{"compound": "Ag2NiF5", "space_group": "Pbam", "method": "r2SCAN+U", "remark": "metallic, and in good metals electrons carry most of the heat", "Pugh's ratio B/G": 3.38, "longitudinal acoustic velocity [km s⁻¹]": 4.06, "shear-wave speed cs [km s⁻¹]": 1.87, "Debye-averaged speed of sound [km s⁻¹]": 2.10, "Debye temperature TD [K]": 273, "κL,min [W/m-K]": 0.82}
{"compound": "EuY2Se4", "space_group": "Pnma", "method": "r2SCAN+rVV10", "Pugh's ratio B/G": 1.90, "longitudinal acoustic velocity [km s⁻¹]": 4.06, "shear-wave speed cs [km s⁻¹]": 2.26, "Debye-averaged speed of sound [km s⁻¹]": 2.51, "Debye temperature TD [K]": 250, "κL,min [W/m-K]": 0.53}
{"compound": "Ba4Ge3S9Cl2", "space_group": "P63", "method": "r2SCAN+rVV10", "Pugh's ratio B/G": 2.21, "longitudinal acoustic velocity [km s⁻¹]": 3.52, "shear-wave speed cs [km s⁻¹]": 1.87, "Debye-averaged speed of sound [km s⁻¹]": 2.09, "Debye temperature TD [K]": 206, "κL,min [W/m-K]": 0.44}
{"compound": "V2WTe6", "space_group": "C2/m", "method": "r2SCAN+rVV10", "remark": "metallic, and in good metals electrons carry most of the heat", "Pugh's ratio B/G": 1.38, "longitudinal acoustic velocity [km s⁻¹]": 2.80, "shear-wave speed cs [km s⁻¹]": 1.70, "Debye-averaged speed of sound [km s⁻¹]": 1.88, "Debye temperature TD [K]": 189, "κL,min [W/m-K]": 0.39}
{"compound": "Ru3RhGa4", "space_group": "Pmmm", "method": "r²SCAN", "remark": "metallic, and in good metals electrons carry most of the heat", "Pugh's ratio B/G": 2.20, "longitudinal acoustic velocity [km s⁻¹]": 5.83, "shear-wave speed cs [km s⁻¹]": 3.10, "Debye-averaged speed of sound [km s⁻¹]": 3.46, "Debye temperature TD [K]": 433, "κL,min [W/m-K]": 1.2}
{"compound": "MgBeSn2P4", "space_group": "I-4", "method": "r²SCAN", "Pugh's ratio B/G": 1.78, "longitudinal acoustic velocity [km s⁻¹]": 5.78, "shear-wave speed cs [km s⁻¹]": 3.27, "Debye-averaged speed of sound [km s⁻¹]": 3.64, "Debye temperature TD [K]": 385, "κL,min [W/m-K]": 0.87}
{"compound": "YNi2Zn9", "space_group": "I41/amd", "method": "r²SCAN", "remark": "metallic, and in good metals electrons carry most of the heat", "Pugh's ratio B/G": 2.72, "longitudinal acoustic velocity [km s⁻¹]": 4.65, "shear-wave speed cs [km s⁻¹]": 2.31, "Debye-averaged speed of sound [km s⁻¹]": 2.59, "Debye temperature TD [K]": 317, "κL,min [W/m-K]": 0.87}
{"compound": "HfTiInC", "space_group": "P63mc", "method": "r²SCAN", "remark": "metallic, and in good metals electrons carry most of the heat", "Pugh's ratio B/G": 1.34, "longitudinal acoustic velocity [km s⁻¹]": 5.51, "shear-wave speed cs [km s⁻¹]": 3.37, "Debye-averaged speed of sound [km s⁻¹]": 3.72, "Debye temperature TD [K]": 437, "κL,min [W/m-K]": 1.1}
{"compound": "Y2IrAu", "space_group": "P4/mmm", "method": "r²SCAN", "remark": "metallic, and in good metals electrons carry most of the heat", "Pugh's ratio B/G": 3.27, "longitudinal acoustic velocity [km s⁻¹]": 3.78, "shear-wave speed cs [km s⁻¹]": 1.76, "Debye-averaged speed of sound [km s⁻¹]": 1.98, "Debye temperature TD [K]": 212, "κL,min [W/m-K]": 0.53}
{"compound": "C8H9BrOS", "space_group": "P-1", "method": "r2SCAN+rVV10", "Pugh's ratio B/G": 2.23, "longitudinal acoustic velocity [km s⁻¹]": 3.19, "shear-wave speed cs [km s⁻¹]": 1.69, "Debye-averaged speed of sound [km s⁻¹]": 1.89, "Debye temperature TD [K]": 260, "κL,min [W/m-K]": 0.78}
{"compound": "Sr2AgRuO6", "space_group": "R3", "method": "r²SCAN", "Pugh's ratio B/G": 3.27, "longitudinal acoustic velocity [km s⁻¹]": 4.87, "shear-wave speed cs [km s⁻¹]": 2.27, "Debye-averaged speed of sound [km s⁻¹]": 2.56, "Debye temperature TD [K]": 322, "κL,min [W/m-K]": 0.94}
{"compound": "Ba3Zn4Al4", "space_group": "I-43m", "method": "r²SCAN", "remark": "metallic, and in good metals electrons carry most of the heat", "Pugh's ratio B/G": 1.54, "longitudinal acoustic velocity [km s⁻¹]": 4.12, "shear-wave speed cs [km s⁻¹]": 2.43, "Debye-averaged speed of sound [km s⁻¹]": 2.69, "Debye temperature TD [K]": 273, "κL,min [W/m-K]": 0.58}
{"compound": "Ti6CuSb2", "space_group": "P-62m", "method": "r²SCAN", "remark": "metallic, and in good metals electrons carry most of the heat", "Pugh's ratio B/G": 1.85, "longitudinal acoustic velocity [km s⁻¹]": 5.80, "shear-wave speed cs [km s⁻¹]": 3.25, "Debye-averaged speed of sound [km s⁻¹]": 3.62, "Debye temperature TD [K]": 414, "κL,min [W/m-K]": 1.0}
{"compound": "C6H4Cu2N4S2", "space_group": "P21/c", "method": "r2SCAN+rVV10", "Pugh's ratio B/G": 3.05, "longitudinal acoustic velocity [km s⁻¹]": 3.53, "shear-wave speed cs [km s⁻¹]": 1.68, "Debye-averaged speed of sound [km s⁻¹]": 1.89, "Debye temperature TD [K]": 241, "κL,min [W/m-K]": 0.70}
{"compound": "Y3Mg2Au3Sn", "space_group": "Amm2", "method": "r²SCAN", "remark": "metallic, and in good metals electrons carry most of the heat", "Pugh's ratio B/G": 2.31, "longitudinal acoustic velocity [km s⁻¹]": 3.97, "shear-wave speed cs [km s⁻¹]": 2.08, "Debye-averaged speed of sound [km s⁻¹]": 2.33, "Debye temperature TD [K]": 245, "κL,min [W/m-K]": 0.56}
{"compound": "Ba7Pd4Au", "space_group": "Cm", "method": "r²SCAN", "remark": "metallic, and in good metals electrons carry most of the heat", "Pugh's ratio B/G": 2.53, "longitudinal acoustic velocity [km s⁻¹]": 2.53, "shear-wave speed cs [km s⁻¹]": 1.29, "Debye-averaged speed of sound [km s⁻¹]": 1.44, "Debye temperature TD [K]": 128, "κL,min [W/m-K]": 0.25}